DFT results

When Ag3VTe4 (space group P-43m) (+1% biaxial strain parallel to (110)) is calculated with PBEsol, the lowest optical phonon at the zone centre (negative if imaginary) is 36.05 cm⁻¹.

We ran r2SCAN on La4Au3Zn (space group P4/mmm) (at 8 GPa) and found that its lowest optical phonon at the zone centre (negative if imaginary) is 34.75 cm⁻¹.

We ran PBEsol on GaAl5N5P (space group R3) and found that its static dielectric constant is 10.6.

When SrBePH (space group P3m1) is calculated with PBEsol, the static dielectric constant is 13.5.

We ran HISS on MgSO4 (space group I-4) and found that its theoretical band gap is 8.33 eV.

When Sn2PbSi5 (space group P-42m) (uniaxially strained by -1.5% along [001]) is calculated with vdW-DF3-opt1, the volume is 25.7 Å³ per atom.

We ran MS-PBEl on Mg2Y3In (space group P-3m1) and found that its volume is 27.3 Å³ per atom.

When Cd2MnI5Cl (space group Cm) is calculated with rVV10 (remark: doubtful), the hole mass (harmonic mean over directions) is 0.725 m_e.

We ran r²SCAN-L on purple plague (AuAl2) (space group Fm-3m) (-1.2% biaxial strain in the (001) plane) and found that its density of states within about 0.2 eV of the Fermi level is 0.307 states/eV per atom, its mean Fermi velocity is 10.62 10⁵ m/s, its energy relative to the unstrained cell is 1.804 meV/atom and its mean in-plane stress, positive in tension is -1.248 GPa.

We ran SevenNet-l3i5 (machine-learned potential) on Au2Cu3AgIn2 (space group C222) (remark: without LO-TO splitting) and found that its highest zone-center phonon frequency is 163 cm⁻¹.

When In4GaBP6 (space group C222) is calculated with r2SCAN, the formation energy is -0.26 eV per atom.

When CsAgSnCl6 (space group P312) is calculated with SOGGA11, the mean electron effective mass is 0.97 electron masses.